With DFT-r2SCAN, we obtain for neutral V_{Ga} (site 2 of 4) in Sc₂TiGa₉ (P4/mmm, tetragonal) (24-atom cell, μi = μi(pure element)) an E_f of 0.57 eV. Calculations on neutral Pdᵢ in SrPd₄Si₂ (P4₂/mnm, tetragonal) (28-atom cell, μi = μi(pure element)) with MACE-MPA-0 (machine-learned potential) yield an E_f of 2.09 eV. Calculations on a neutral Au-on-In antisite in Au2InAl3 (P-4m2) (24-atom cell, from the pure elements) with PET-OMat-S (machine-learned potential) yield an E_f of 0.19 eV. With DFT-r2SCAN, we obtain for neutral Oᵢ in SrPt₂Zn₃ (P6/mmm, hexagonal) (36-atom cell, μi = μi(pure element)) (remark: doubtful) an E_f of -3.06 eV.